According to PBEsol (partly with r2SCAN force constants) + T-matrix and Boltzmann transport, a Bi-on-Al substitution in AlN (+2 charge state, 1 × 10²⁰ defects per cm³, excluding scattering by free carriers, isotropic average) (remark: the same calculation in r2SCAN missed its lab check on dopants that give free carriers; the defect's scattering is probably a little low; from a small supercell, whose images affect the defect strongly) has a κL at 200 K of 119 W/(m K), a κL at 400 K of 82.0 W/(m K) and a κL at 600 K of 61.8 W/(m K).
According to r2SCAN, potassium on the silicon site (K_Si) in 4H-silicon carbide (No. 186) (at the 2a Wyckoff position with 4 C nearest neighbours, average distance 1.88 Å) (remark: this charge state isn't settled) has a net atomic charge of K from Bader analysis, defect charge state +1 of 0.71 e.
According to LDA, a rutile TiO2 supercell (8 formula units) containing 1 oxygen vacancy and 2 Ga substituting for Ti (lowest-energy configuration found, (110) film epitaxially strained to RuO2, space group P1, ideal rutile axes with a ≤ b, single domain at 0 K and constant strain) (remark: the same calculation in r2SCAN+rVV10 missed its lab check; for one orientation of the dopants; the cell is polar, so this may be a frozen ferroelectric's response; undoped rutile TiO2 comes out much too soft) has a smallest eigenvalue of the static dielectric tensor of 55.6, a second-largest eigenvalue of the total (electronic + ionic) dielectric tensor of 70.1 and a largest principal zero-frequency dielectric constant of 88.1.
At the DD-r2SCAN level, a vacancy of O in monoclinic ZrO2 (P21/c) (in its lowest form at each charge) (remark: not checked against measurements) shows a relaxation volume of the defect with charge +2, electron chemical potential at the VBM of -0.5 Å3, a relaxation volume of the defect with charge +2, electron chemical potential at the CBM of 0.2 Å3, a slope of defect formation energy vs. (001) biaxial tensile strain, charge state +2, Fermi level at VBM of 52 meV/% and a strain derivative of the defect formation energy under uniaxial tension along [100], charge state +2, Fermi level at the VBM of 49 meV/%.
According to scalar-relativistic r2SCAN, a neutral Cl atom interacting with a neutral Ga atom in vacuum (unrestricted formalism, lowest electronic state obtained) has a ⟨S²⟩ at 1.1 Å of 0.00, a ⟨S²⟩ at 1.2 Å of 0.00, a ⟨S²⟩ at 1.3 Å of 0.00, a ⟨S²⟩ at 1.4 Å of 0.00, a ⟨S²⟩ at 1.5 Å of 0.00 and a ⟨S²⟩ at 1.6 Å of 0.00.
At the TASK on r2SCAN geometries level, heavily scandium-doped In2O3 (Ia-3) with 6.25% indium-site substitution (1.9×10²¹ cm⁻³) (periodic supercell, dopant charge state q = 0, site next to 6 O, undoped r2SCAN cell parameters, site point group 2, SOC not included) (remark: not checked against measurements; another form is close in energy, and other methods may prefer it) shows a center of the conduction-band Sc d level relative to the valence band edge of 6.32 eV, a Sc d-band minimum in the conduction band (relative to EV) of 5.89 eV, a highest energy of the Sc d manifold in the CB relative to the VB edge of 6.97 eV, a degree of filling of the Sc d-derived band lying in the conduction band of 0.0 % and a fraction of the conduction-band Sc d level localized on Sc of 63 %.
At the rev-vdW-DF2 level, the surface reaction AlH2(CH3)* → AlH(CH3)* + H* on the Al-terminated γ-TiAl(110) surface (remark: this method puts whole depositions too far uphill) shows a reaction energy at infinite separation of the adsorbed species of -0.42 eV.
According to PW6B95-D3(BJ)//ωB97X-D3(BJ), the gas-phase oxidative addition Ru(dmbd)(CO)2 + CH3OH → RuH(CH3O)(dmbd)(CO)2 (dmbd: 2,3-dimethylbutadiene) (remark: the same calculation in ωB97M-V missed its lab check on activation energies; part of the path wasn't followed, so the barrier may be higher) has a ΔH‡ (298 K, singlet path, vs. separated reactants) of 89.1 kJ/mol.
At the r2SCAN level, an O atom (neighbours Ga at 1.84 Å (which has 4 O), Ga at 1.87 Å (3 O), Zn at 1.96 Å (3 O); 3.02 Å from the defect) at an O vacancy holding two H (charge +1; as H2; the missing O was bonded to 2 Ga and 2 Zn; nearest metals Ga at 1.9 Å, Zn at 2.4 Å, Zn at 3.0 Å, Zn at 3.0 Å and Ga at 3.1 Å) in amorphous Ga-Zn-O with Ga:Zn = 1:1 (remark: not checked against measurements; a learned potential made the glass; this form is never the stable one in HSE06) shows a ¹⁷O isotropic hyperfine coupling constant of -157 MHz, a smallest-magnitude principal value of the ¹⁷O hyperfine tensor of -147 MHz, a principal value of A(¹⁷O) with the second-largest magnitude of -147 MHz and a principal ¹⁷O hyperfine coupling constant of largest magnitude of -177 MHz.
At the r2SCAN+rVV10//rev-vdW-DF2 level, the reaction 2/3 Ru3(CO)12(g) + 3/2 Si2H6(g) → Ru2Si3(s) + 8 CO(g) + 9/2 H2(g) (remark: this method missed its lab check, putting depositions too far uphill) shows a reaction energy (electronic) of 3.01 eV, a free energy of reaction, ΔGr, at 200 °C and a partial pressure of 1 bar for each gas of -4.05 eV, a free energy of reaction, ΔGr, at 300 °C and a partial pressure of 1 bar for each gas of -5.38 eV and a free energy of reaction, ΔGr, at 400 °C and a partial pressure of 1 bar for each gas of -6.70 eV.
According to rev-vdW-DF2, CH3C(C)CC(CH3)CO on Ru(10-11) (remark: this method missed its lab check) has a ΔE_form with CH4, H2O and H2 gases as the energy reference of 4.93 eV.
At the r2SCAN + Boltzmann transport level, Mo (molybdenum) shows a resistivity due to electron-phonon scattering at 295 K of 5.29 uOhm cm, a resistivity due to electron-phonon scattering at 373 K of 6.91 uOhm cm and a resistivity due to electron-phonon scattering at 673 K of 13.0 uOhm cm.